Simulation summary

At the DFT (PBEsol) level, hexagonal ZrHfN₂ [P6̄m2, hexagonal] (remark: doubtful) shows a Fermi velocity averaged over the Fermi surface of 4.806 10⁵ m/s.

According to RPBE, hexagonal PdSb (palladium antimonide) [P6₃/mmc, hexagonal] (input structure: wurtzite (B4)) (remark: doubtful) has a Fermi velocity averaged over the Fermi surface of 6.179 10⁵ m/s.

According to DFT-LDA, monoclinic Ni₂CoRu [C2/m, monoclinic] has a Fermi velocity averaged over the Fermi surface of 2.229 10⁵ m/s.

At the DFT (PBEsol) level, Pt2SbAs [P-6m2] (+2% biaxial strain in the (0001) plane) shows a Fermi velocity averaged over the Fermi surface of 7.340 10⁵ m/s, a strain energy of 11.15 meV per atom and a mean in-plane stress (negative in compression) of 4.582 GPa.

At the DFT (PBE) level, rhombohedral Gd₂SeS [R3̄m, rhombohedral] shows a Fermi velocity averaged over the Fermi surface of 2.996 10⁵ m/s and a maximum local spin moment of 6.865 μB.

According to DFT (PBEsol), B2 PdCu (biaxially strained by +2% in the (001) plane, cell otherwise fixed) has a Fermi velocity averaged over the Fermi surface of 3.625 10⁵ m/s, a strain energy of 11.14 meV per atom and a mean in-plane stress (negative in compression) of 6.771 GPa.

At the r2SCAN meta-GGA level, trigonal InAuS₂ [P3m1, trigonal] (remark: doubtful) shows a Fermi velocity averaged over the Fermi surface of 3.948 10⁵ m/s.

At the revPBE level, AuCu3-type Pd₃La shows a Fermi velocity averaged over the Fermi surface of 7.131 10⁵ m/s.

According to r2SCAN+D3(BJ), rhombohedral TaSSe [R3m, rhombohedral] has a Fermi velocity averaged over the Fermi surface of 2.747 10⁵ m/s.

According to DFT (PBE), monoclinic Te (tellurium) [C2/m, monoclinic] has a Fermi velocity averaged over the Fermi surface of 8.678 10⁵ m/s and a structural energy difference relative to the P3221 form of 26.41 meV per atom.

At the DFT (PBE) level, ScY [R-3m] shows a Fermi velocity averaged over the Fermi surface of 2.630 10⁵ m/s.

According to DFT (PBEsol), hexagonal In₂Ag [P6/mmm, hexagonal] has a Fermi velocity averaged over the Fermi surface of 11.64 10⁵ m/s.